Computed values

rhombohedral ScIn2Te4 [R-3m]
functional: Ziman's formula (on r2SCAN's electron-phonon coupling, with PBEsol's spin-orbit correction)
phonon-limited TCR at room temperature (r2SCAN, including any SOC correction): 0.341 % per K

rhombohedral Cr2Sb2O11 [R-3m]
functional: r2SCAN+U
elastic shear modulus: 33 GPa
Young's modulus of elasticity: 76 GPa

BiIrTe [P213]
functional: DFT (r2SCAN)
E_form: -0.29 eV atom⁻¹

monoclinic Li4Sn5O12 [C2/c]
functional: r2SCAN+U
net magnetization: 0.00 Bohr magnetons per atom

tetragonal AgRuO4 [I41/a], (105) surface plane
functional: DFT (r2SCAN)
work function Φ: 5.40 eV

orthorhombic TiGeO4 [Cmmm]
functional: hybrid DFT (HSE06)
volume per atom: 9.8 Å³/atom

MgCd2O3 [P-3m1]
functional: HSEsol
E_form: -1.64 eV atom⁻¹

antiperovskite Nd3InN, (110) surface plane
functional: DFT (r2SCAN)
work function Φ: 2.32 eV

rhombohedral Ga3O3N [R-3m], (11-20) surface plane
functional: r2SCAN+rVV10
E_surf: 2.04 J m-2

hexagonal PrIr3Al2 [P6/mmm]
functional: DFT (r2SCAN)
E_form: -0.91 eV atom⁻¹

monoclinic MgZn7O8 [Cm]
functional: hybrid DFT (HSE06)
net magnetization: 0.00 Bohr magnetons per atom

calcite (calcium carbonate)
functional: hybrid DFT (HSE06)
computed smallest valence-to-conduction band separation at the same k-point: 7.33 eV